DFT results

Sr2YbCu2O4Cl2 in I4/mmm
functional: HSE06
largest unsigned sphere-projected magnetic moment among ytterbium sites: 0.97 μ_B
largest unsigned sphere-projected magnetic moment among copper sites: 0.14 μ_B

ScCrTeO6 in P-31c
functional: HSE06
largest unsigned sphere-projected magnetic moment among chromium sites: 2.44 μ_B